## AlN (space group P63mc), ordered alloy with Ga on 1 of 2 Al sites, wurtzite structure, neutral AlGaN2 cell of symmetry P3m1, Ga fills whole (0001) planes, in tension along [0001], other stresses relaxed
DFT (r2SCAN) results
remark: not checked against measurements; earlier instabilities weren't tested
theoretical tensile strength, taken at the first true-stress peak: 38.0 GPa
engineering strain at the peak of the tensile stress–strain curve: 15 %
Δσ_ideal/σ_ideal(pure host): -11.0 %

## cubic TiN (space group Fm3̄m), constant hydrostatic P = −2 GPa, tension ∥ [100], other σij relaxed, σ and ε referenced to the state under P alone
DFT (PBEsol) results
remark: not checked against measurements; in r2SCAN an instability sets in before the peak
theoretical tensile strength, taken at the first true-stress peak: 33.9 GPa
engineering strain at the peak of the tensile stress–strain curve: 15 %

## LiTaO3 (space group R3c), LiNbO3-type structure, in tension along [2-1-10], other stresses relaxed
DFT (r2SCAN) results
remark: this method missed its lab check
theoretical tensile strength, taken at the first true-stress peak: 13.1 GPa
σ_ideal/E: 0.061

## Si (space group Fd-3m), under a constant hydrostatic pressure of 4 GPa, in tension along [111], other stresses relaxed, stress and strain counted from the hydrostatic state
HSE06 on r2SCAN geometries results
remark: not checked against measurements
ideal tensile strength (ITS) estimate at the critical strain from r2SCAN: 26.7 GPa

## cubic InP (space group F4̄3m), stretched along [100] with all other stress components relaxed to a constant 4 GPa hydrostatic pressure, stress and strain in excess of their hydrostatic values
HSE06 on r2SCAN geometries results
remark: not checked against measurements; in r2SCAN an instability sets in before the peak
ideal tensile strength (ITS) estimate at the critical strain from r2SCAN: 23.6 GPa

## trigonal SiO₂ (space group P3₁21), alpha-quartz form, [21̄1̄0] tensile test, cell otherwise relaxed
HSE06 on r2SCAN geometries results
remark: the same calculation in r2SCAN missed its lab check; in r2SCAN an instability sets in before the peak
ideal tensile strength (ITS) estimate at the critical strain from r2SCAN: 50.3 GPa

## Hg substituting for Al at the Σ7 (321)[-111] symmetric tilt grain boundary in fcc Al, one Hg atom per 0.30 nm² of boundary, pulled along its normal at 0 K with the lateral lattice held, 52-site bicrystal 4.9 Å across at its narrowest with boundaries 14 Å apart
RPBE results
remark: not checked against measurements; a rearranged structure's, as it gave way in part first, so it may depend much on the loading steps; usually a few % past an instability
highest normal stress reached in ideal tensile deformation: 5.2 GPa

## GaAs (space group F4̄3m), ordered alloy with yttrium at a site fraction x = 1/8 on the gallium sublattice, charge-neutral Ga₇YAs₈ cell with F4̄3m symmetry, under [111] uniaxial tensile stress, remaining stresses zero
DFT (r2SCAN) results
remark: not checked against measurements; earlier instabilities weren't tested
theoretical tensile strength, taken at the first true-stress peak: 8.37 GPa
engineering strain at the peak of the tensile stress–strain curve: 12.5 %
Δσ_ideal/σ_ideal(pure host): -36.4 %

## cubic Ir (space group Fm3̄m), tensile loading in the [111] direction, uniaxial stress state
DFT (PBEsol) results
remark: the same calculation in r2SCAN missed its lab check; in r2SCAN an instability sets in before the peak
theoretical tensile strength, taken at the first true-stress peak: 52.1 GPa

## cubic NiAl (space group Pm3̄m), stretched along [100] with all other stress components relaxed to a constant 8 GPa hydrostatic pressure, stress and strain in excess of their hydrostatic values
DFT (PBEsol) results
remark: not checked against measurements; in r2SCAN an instability sets in before the peak
theoretical tensile strength, taken at the first true-stress peak: 51.2 GPa
engineering strain at the peak of the tensile stress–strain curve: 62.5 %

## perfect crystal of bcc Mo, pulled normal to (111) at 0 K with the lateral lattice held and no shear, in its smallest cell, which allows no slip
DFT (r2SCAN) results
remark: not checked against measurements
highest normal stress reached in ideal tensile deformation: 45.2 GPa

## hexagonal Ti (space group P6₃/mmc), tensile loading in the [101̄0] direction, uniaxial stress state
RPBE results
remark: the same calculation in r2SCAN missed its lab check; in r2SCAN the structure is unstable, or nearly so, even before it's strained; sensitive to the electronic smearing; earlier instabilities weren't tested
theoretical tensile strength, taken at the first true-stress peak: 11.2 GPa

## the Σ5 (310)[001] symmetric tilt grain boundary in fcc Cu, pulled along its normal at 0 K with the lateral lattice held, 40-site bicrystal 3.6 Å across at its narrowest with boundaries 12 Å apart, 450 eV cutoff
DFT (PBEsol) results
remark: not checked against measurements; usually a few % past an instability
highest normal stress reached in ideal tensile deformation: 18.6 GPa

## cubic Rh (space group Fm3̄m), tensile loading in the [110] direction, uniaxial stress state
DFT (PBEsol) results
remark: the same calculation in r2SCAN missed its lab check
theoretical tensile strength, taken at the first true-stress peak: 22.3 GPa

## cubic MgO (space group Fm3̄m), tensile loading in the [100] direction, uniaxial stress state
RPBE results
remark: the same calculation in r2SCAN missed its lab check; in r2SCAN an instability sets in before the peak
theoretical tensile strength, taken at the first true-stress peak: 12.3 GPa

## hexagonal SiC (space group P6₃mc), 4H polytype, [0001] uniaxial tension, all other stress components zero
DFT (PBEsol) results
remark: the same calculation in r2SCAN missed its lab check
theoretical tensile strength, taken at the first true-stress peak: 48.2 GPa

## cubic Ge (space group Fd3̄m), stretched along [111] with all other stress components relaxed to a constant 4 GPa hydrostatic pressure, stress and strain in excess of their hydrostatic values
HSE06 on r2SCAN geometries results
remark: not checked against measurements
ideal tensile strength (ITS) estimate at the critical strain from r2SCAN: 19.0 GPa

## interstitially C-doped Σ3 (111)[11̄0] symmetric tilt GB in bcc W, uniaxial tensile strain along the GB normal at 0 K with fixed transverse dimensions, one carbon atom per 0.17 nm² of GB, bicrystal of 30 sites, 4.5 Å wide at its narrowest, 14 Å between GBs
DFT (r2SCAN) results
remark: not checked against measurements; a rearranged structure's, as it gave way in part first, so it may depend much on the loading steps; usually a few % past an instability
highest normal stress reached in ideal tensile deformation: 47.2 GPa

## Ru (space group P63/mmc), under a constant hydrostatic tension of 2 GPa, in tension along [0001], other stresses relaxed, stress and strain counted from the hydrostatic state
DFT (PBEsol) results
remark: not checked against measurements; in r2SCAN an instability sets in before the peak
theoretical tensile strength, taken at the first true-stress peak: 53.4 GPa
engineering strain at the peak of the tensile stress–strain curve: 17.5 %

## hexagonal ZnO (space group P6₃mc), wurtzite phase, under uniaxial tensile stress in the [0001] direction
DFT (PBEsol) results
remark: the same calculation in r2SCAN missed its lab check
theoretical tensile strength, taken at the first true-stress peak: 27.2 GPa

## cubic CoSi₂ (space group Fm3̄m), fluorite structure, [100] tension at a constant hydrostatic pressure of 4 GPa, other stress components relaxed, stress and strain relative to the hydrostatic state
RPBE results
remark: not checked against measurements; in r2SCAN an instability sets in before the peak
theoretical tensile strength, taken at the first true-stress peak: 39.0 GPa
engineering strain at the peak of the tensile stress–strain curve: 60 %

## cubic C (space group Fd3̄m), tensile loading in the [221] direction, uniaxial stress state
RPBE results
remark: the same calculation in r2SCAN missed its lab check
theoretical tensile strength, taken at the first true-stress peak: 83.5 GPa

## tetragonal MoSi₂ (space group I4/mmm), C11b-type, [001] tensile test with a constant 2 GPa hydrostatic tensile preload, lateral and shear stresses relaxed, stress and strain zeroed at the preload
DFT (r2SCAN) results
remark: not checked against measurements; in r2SCAN an instability sets in before the peak
theoretical tensile strength, taken at the first true-stress peak: 36.1 GPa
engineering strain at the peak of the tensile stress–strain curve: 17.5 %

## WSi2 (space group I4/mmm), C11b structure, under a constant hydrostatic pressure of 4 GPa, in tension along [001], other stresses relaxed, stress and strain counted from the hydrostatic state
DFT (r2SCAN) results
remark: not checked against measurements; in r2SCAN an instability sets in before the peak
theoretical tensile strength, taken at the first true-stress peak: 42.7 GPa
engineering strain at the peak of the tensile stress–strain curve: 17.5 %

## rhombohedral LiNbO₃ (space group R3c), LiNbO₃ structure, under uniaxial tensile stress along [101̄1̄]
RPBE results
remark: the same calculation in r2SCAN missed its lab check
theoretical tensile strength, taken at the first true-stress peak: 3.00 GPa

## PtAl2 (space group Fm-3m), fluorite-type structure, in tension along [111], other stresses relaxed
DFT (r2SCAN) results
remark: this method missed its lab check; in r2SCAN an instability sets in before the peak
theoretical tensile strength, taken at the first true-stress peak: 18.6 GPa
σ_ideal/E: 0.138

## AuAl2 (space group Fm-3m), fluorite-type structure, in tension along [111], other stresses relaxed
RPBE results
remark: the same calculation in r2SCAN missed its lab check
theoretical tensile strength, taken at the first true-stress peak: 13.1 GPa

## orthorhombic NiSi (space group Pnma), MnP prototype, b < a < c setting, [001] tensile loading, other stresses relaxed to zero
DFT (r2SCAN) results
remark: this method missed its lab check; the functionals may not fail in the same way; not well converged with the k-mesh, so an early peak may not be real
theoretical tensile strength, taken at the first true-stress peak: 14.9 GPa
σ_ideal/E: 0.098

## hexagonal WSe₂ (space group P6₃/mmc), 2H polytype, [0001] uniaxial tension, all other stress components zero
r2SCAN+rVV10 results
remark: this method missed its lab check
theoretical tensile strength, taken at the first true-stress peak: 1.71 GPa
σ_ideal/E: 0.036